According to HSE06, Ca2Nb2O7 in C2/m, #12 (under biaxial strain of +2% in the (001) plane) has a calculated E_g^dir of 5.817 eV.
At the LAK level, Mo3Al2 in P4/mbm shows a V/N of 15.7 A^3/atom.
According to HSE06, Mg2SnS4 in I-42m, #121 (under biaxial strain of +1.2% in the (100) plane) has a unit cell dimension c of 10.64 Å, a mass density of 2.720 g cm⁻³, a mean nearest-neighbor separation of 2.414 Å, a shortest S–X distance (X in the first shell) of 2.394 Å, a longest center-to-vertex distance in the S coordination polyhedron of 2.462 Å and an out-of-plane strain normal to (100) of -1.476 %. In experiments on unstrained Mg2SnS4 (orthorhombic, Pnma), the density is 3.237 g/cm³ (single crystal, calculated from X-ray cell).
At the vdW-DF3-opt1 level, Sn3Te4 in R-3m, #166 shows a DOS near E_F (about ±0.2 eV) of 0.234 states/eV per atom.
At the GFN1-xTB (tight binding) level, HfPd7 in Fm-3m (at 3 GPa) shows a longitudinal wave speed c_L in a polycrystal of 4.079 km s⁻¹, a S-wave velocity of the polycrystalline material of 1.827 km s⁻¹ and a θ_D from elastic constants of 241.4 K.
According to PET-MAD-S 1.6 (machine-learned potential), BaPdSn2 in Cmcm, #63 has an E_form of -0.76 eV per atom.
According to r2SCAN, Nb3Ru4In in R-3m (-0.75% biaxial strain in the (0001) plane) has an out-of-plane strain normal to (0001) of 0.739 %.
At the r²SCAN+SOC level, HfTiNbSn in P4mm, #99 (under biaxial strain of -1.6% in the (001) plane) shows a DOS near E_F (about ±0.2 eV) of 0.651 states/eV per atom, an average Fermi velocity of 4.026 10⁵ m/s, an energy relative to the unstrained structure of 6.489 meV atom⁻¹ and an average in-plane stress (tensile positive) of -3.286 GPa.
According to SevenNet-l3i5 (machine-learned potential), Rb2MgCl2Br2 in I4/mmm, #139 has a bulk modulus B_0 of 17 GPa.
According to optPBE-vdW, Ba8LaYSe10 in P4 has a DOS near E_F (about ±0.4 eV) of 0.382 states/eV per atom.
At the PBEsol level, Ni3Pt in P63/mmc shows a V/N of 11.7 A^3/atom.
According to PBEsol, HfMnCoSn in F-43m, #216 has a frequency of the lowest Γ-point optical mode (negative values denote imaginary frequencies) of 169.5 1/cm.
According to HSEsol, Li7Cu in Cmmm, #65 (remark: doubtful: the k-mesh, or the interpolation on it, may be too coarse) has a DOS near E_F (about ±0.2 eV) of 0.376 states/eV per atom.
At the MS2 level, CaFeRhP2 in C2, #5 (remark: doubtful: it includes the strain energy of another functional's geometry) shows an energy relative to the I-4m2 ordering of -28.08 meV atom⁻¹.
At the r2SCAN level, ScAg2AsS4 in P2/m, #10 shows an onset energy of strong light absorption (abs. coeff. 10/μm) of 1.622 eV, a reflectance R at λ = 589 nm of 44.24 %, a real refractive index (589 nm) of 4.245, an extinction coefficient at 589 nm of 1.716, a real refractive index (193 nm) of 1.319 and an extinction coefficient at 193 nm of 1.722.
At the PBEsol level, W4Fe in I4/m, #87 shows a DOS near E_F (about ±0.2 eV) of 0.683 states/eV per atom, a spin polarisation in the vicinity of the Fermi level of 23.86 % and a largest local spin magnetic moment μ_spin of 2.103 μB.
At the SevenNet-l3i5 (machine-learned potential) level, Eu2PtCuAl4 in Amm2, #38 shows a frequency of the lowest Γ-point optical mode (negative values denote imaginary frequencies) of 64.86 1/cm.
According to r2SCAN, ScAl2Ga2N5 in C2, #5 (remark: doubtful) has a hole effective mass (harmonic mean over directions) of 1.816 m_e.
According to SevenNet-0 (machine-learned potential), LiSc2NbO6 in P21/c, #14 (remark: without LO-TO splitting) has a highest optical phonon frequency at Γ of 731 1/cm.
At the PBEsol level, BaSrRu2O6 in P63/mmc, #194 (under 4 GPa) shows a calculated band gap E_g of 0.00 eV.
At the revTPSS level, Mg2Pb3Se3S2 in Imm2, #44 (+1.5% uniaxial deformation along [100]) shows a calculated band gap E_g of 0.83 eV.
According to PBEsol, FeCoPt in P63/mmc (at 1.5 GPa) has a DOS near E_F (about ±0.2 eV) of 0.521 states/eV per atom, a spin polarisation in the vicinity of the Fermi level of -49.20 %, a largest local spin magnetic moment μ_spin of 2.770 μB, a magnetocrystalline anisotropy energy E_MCA (positive favors an easy axis) of -2.706 meV atom⁻¹, a uniaxial magnetocrystalline anisotropy constant K_u (positive for easy axis) of -35.03 MJ/m³ and an atomic orbital magnetic moment (most magnetic element) of 0.057 μB.
At the PET-OMat-S (machine-learned potential) level, PdZn2Al in P63/mmc, #194 shows a single-crystal elastic constant C44 of 29.42 GPa, a ν_VRH of 0.317, a longitudinal wave speed c_L in a polycrystal of 4.835 km s⁻¹, a S-wave velocity of the polycrystalline material of 2.502 km s⁻¹ and a θ_D from elastic constants of 332.3 K.
At the HSE06 level, Zr3MoC4 in I4/mmm, #139 shows a bulk modulus B_0 of 267 GPa.